DFT results

compound	space group	system	functional	remark	surface energy γ [J/m^2]	measured
zinc-blende InP	F-43m	(110) surface, 16.8 Å film	Vashishta (force field)	-	0.6	surface energy = 0.86 J/m² ((110) face, fracture surface energy)
MnP-type nickel monosilicide	-	(100) slab, 10.2 Å slab	PBE	doubtful: it includes the strain energy of another functional's geometry	2.1	-
calcium fluoride (CaF2)	No. 26	(010) slab, 4.2 Å slab	r²SCAN	-	0.7	CaF2 (Fm-3m): surface energy = 0.45 J/m² (experimental)
NaBiF4	R-3m	(11-20) surface, 8.0 Å film	PBE	doubtful: it includes the strain energy of another functional's geometry	0.3	-
V3B2	No. 127	(100) slab, 5.7 Å slab	PBE	-	3.9	-
TiGeSi	No. 14	(010) slab, 4.9 Å slab	r²SCAN	doubtful: it includes the strain energy of another functional's geometry	1.7	-
MoWN2	No. 187	(11-20) slab, 4.3 Å slab	PBEsol	-	2.3	-
HgZnSeTe	No. 156	(11-20) slab, 4.3 Å slab	LDA	-	0.3	-
InGaTe2	R-3m	(11-20) surface, 4.2 Å film	PBEsol	-	0.2	-
LiMg2	No. 194	(0001) slab, 7.6 Å slab	PET-OMat-S (machine-learned potential)	-	0.6	-
InGa2N3	Cmc21	(100) surface, 5.0 Å film	PBE+D3(BJ)	doubtful: it includes the strain energy of another functional's geometry	2.0	-
Cs5Sr2BiSb2	No. 107	(100) slab, 12.0 Å slab	PBE	-	0.2	-
B2 ScAg	-	(110) slab, 7.2 Å slab	r2SCAN+rVV10	doubtful: it includes the strain energy of another functional's geometry	1.4	-
TiGeO4	P-421m	(001) surface, 5.9 Å film	PBEsol	-	1.1	-
bcc iron	-	(001) slab, 4.2 Å slab	PBE	-	2.5	Fe (Im-3m): mean surface energy = 1.95 J/m² (in ultra high vacuum or helium)
WC-type vanadium nitride	-	(11-20) slab, 6.8 Å slab	MACE-MPA-0 (machine-learned potential)	-	2.1	-